r2SCAN predicts that CaY₂Co [Pnma] has a net magnetic moment of 0.00 μB/atom.
r²SCAN+rVV10 gives Sr3Sc2O5Te [P4/mmm] a net magnetic moment of 0.00 μB/atom.
r2SCAN predicts that MnCo₄Ga₃ [Pmmm] has a net magnetic moment of 0.64 μB/atom.
r²SCAN+rVV10 predicts that Fe₃Al₂Si₃ [P1̄] has a net magnetic moment of 0.00 μB/atom.
r2SCAN predicts that CdCoO₃ [Pnma] has a net magnetic moment of 0.00 μB/atom.
r2SCAN gives Tl₂SiF₆ [P3̄m1] a net magnetic moment of 0.00 μB/atom.
r²SCAN+rVV10 gives Mg₄In₄SnTe₁₂ [C2] a net magnetic moment of 0.00 μB/atom.
r2SCAN predicts that SrSc₂S₄ [Cmcm] has a net magnetic moment of 0.00 μB/atom.
r2SCAN gives Bi₂OsO₆ [P4₂/mnm] a net magnetic moment of 0.00 μB/atom.
r²SCANh gives NaCaMnV2(PO4)3 [C2/c] a net magnetic moment of 0.00 μB/atom.
r2SCAN predicts that L12 Ni₃Sn has a net magnetic moment of 0.00 μB/atom.
r2SCAN gives eta8-Cu₅Sn₄ a net magnetic moment of 0.00 μB/atom.
r2SCAN predicts that MgCoGe [P4/nmm] (remark: the magnetic order is undecided) has a net magnetic moment of 0.00 μB/atom.
r2SCAN predicts that Sn5O(AsO4)6 [R-3] has a net magnetic moment of 0.00 μB/atom.
r2SCAN gives InSn₄Bi [C2/m] a net magnetic moment of 0.00 μB/atom.
r2SCAN predicts that RhPdCu₂ZnAl₃ [P4mm] has a net magnetic moment of 0.00 μB/atom.
r2SCAN gives LiMgScTeO₆ [P1] a net magnetic moment of 0.00 μB/atom.
r2SCAN gives Ca2Hf3ZrC4O2 [Pmma] a net magnetic moment of 0.00 μB/atom.
r2SCAN predicts that Ti₅SiSb₃ [Pnma] (remark: the magnetic order is undecided) has a net magnetic moment of 0.02 μB/atom.
HSE06+D3 gives Sb3AsO6 [P-1] a net magnetic moment of 0.00 μB/atom.
HSE06 gives LiGaAl2O2N2 [P21] a net magnetic moment of 0.00 μB/atom.
r²SCAN+rVV10 predicts that Pd11Ge2Te2 [Fd-3m] has a net magnetic moment of 0.00 μB/atom.
r²SCAN+rVV10 predicts that ScSb3Se6 [P21/c] has a net magnetic moment of 0.00 μB/atom.
r²SCAN+rVV10 predicts that GaAl₄N₅ [R3m] has a net magnetic moment of 0.00 μB/atom.